First-principles data

Q: What does DD-PBE0 on r2SCAN geometries give for an added Be atom in a-SiN:H (H content 20 at.%) (charge state +1, E$_F$ at midgap, averaged over the lowest-energy site of each cell) (remark: not checked against measurements; the glass is a bond-switching model; an electronic state is unsure; the glass settled further in some cells; the guest binds to a flaw of the glass in some cells)?
A: The solution energy relative to a free Be atom is -3.52 eV.

Task: estimate the PBEsol on r2SCAN geometries result for In on the Ti site (InTi) in TiSi$_2$ (Cmcm, no. 63) (remark: not checked against measurements).
Answer: dissolution energy of In with elemental bulk In and Ti as reference states 5.74 eV

Q: What does PBE0-D3(BJ) on r2SCAN+rVV10 geometries give for one Xe atom in TiSi$_2$O$_6$ in the amorphous state (most favorable site in one cell, center to nearest glass atom 3.02 Å before insertion, shortest contact after insertion 3.22 Å for Xe–O) (remark: not checked against measurements; a learned potential made the glass)?
A: The solution energy (relative to the free gas, negative if bound) is -0.23 eV.

Task: estimate the optB86b-vdW on r2SCAN geometries result for Re on the Mo site (ReMo) in MoN (Pnma, no. 62) (remark: not checked against measurements; the perfect host can distort, which makes this less sure).
Answer: dissolution energy of Re with elemental bulk Re and Mo as reference states 1.37 eV

Task: estimate the PBEsol on r2SCAN geometries result for Si on the B site (SiB) in HfB$_2$ (P6/mmm, no. 191) (remark: not checked against measurements; may not be converged with the cell's size).
Answer: dissolution energy of Si with elemental bulk Si and B as reference states 2.66 eV

Task: estimate the PBE0-D3(BJ) on r2SCAN+rVV10 geometries result for one Ar atom in Ga$_2$O$_3$ in the amorphous state (most favorable site in one cell, center to nearest glass atom 1.49 Å before insertion, shortest contact after insertion 2.67 Å for Ar–O) (remark: not checked against measurements; a learned potential made the glass; bonds of the glass change).
Answer: solution energy (relative to the free gas, negative if bound) 1.64 eV

Q: What does DD-PBE0 on r2SCAN geometries give for an excess Ge atom dissolved in P-doped SiO2 glass with P:Si of 1:8 (charge state +2, E$_F$ at midgap, averaged over the lowest-energy site of each cell) (remark: not checked against measurements; the glass is a bond-switching model)?
A: The solution energy relative to a free Ge atom is -2.02 eV.

Task: estimate the r2SCAN+rVV10 on r2SCAN geometries result for an extra Ru atom in amorphous GeO2 (charge +2, Fermi level at mid-gap, mean over cells' lowest sites) (remark: not checked against measurements; a learned potential made the glass).
Answer: solution energy referenced to bulk Ru 2.55 eV and solution energy relative to a free Ru atom -4.12 eV